{"compound": "Ni2VP3(010)", "space_group": "Pmc2_1, orthorhombic", "system": "8.6 Å film", "method": "r²SCAN", "magnetization M [μB per atom]": 0.3}
{"compound": "Ca2LaCu4Ga2(001)", "space_group": "C2/m, monoclinic", "system": "16.1 Å film", "method": "vdW-DF-C09", "E_vac − EF [eV]": 1.9}
{"compound": "ordered MgS0.2Te0.8", "space_group": "Imm2, orthorhombic", "method": "r²SCAN", "electron band mass [mₑ]": 0.25}
{"compound": "Sc3Hf2ZrN6", "space_group": "C2/m, monoclinic", "method": "HSE06", "electronic density of states near the Fermi level (within about 0.4 eV) [states/eV per atom]": 0.208}
{"compound": "Si3CGe2(11-20)", "space_group": "P3m1, trigonal", "system": "7.3 Å film", "method": "rev-vdW-DF2", "electronic density of states near the Fermi level (within about 0.2 eV) [states/eV per atom]": 0.173}
{"compound": "Mn3Fe6Si2Ge", "space_group": "Immm", "method": "PBEsol", "ρ [g/cc]": 8.137, "average distance from each atom to its closest neighbor [angstrom]": 2.382, "lattice parameter along the a axis [angstrom]": 3.921, "length of lattice vector b [angstrom]": 5.564, "unit-cell edge length c [angstrom]": 11.76, "average distance from Si to its 8 nearest neighbors [angstrom]": 2.388}
{"compound": "Hf2Si (dihafnium silicide)", "space_group": "I4/mcm, tetragonal", "system": "Co replacing Hf, 1 in 16", "method": "r2SCAN+rVV10", "remark": "doubtful: it includes the strain energy of another functional's geometry", "energy of substitution [eV]": 2.5}
{"compound": "ScTaRuIr", "space_group": "F-43m, cubic", "system": "neutral vacancy on the Sc sublattice, 32-atom cell, from the pure elements", "method": "r2SCAN+SOC", "formation energy E_f [eV]": 2.1}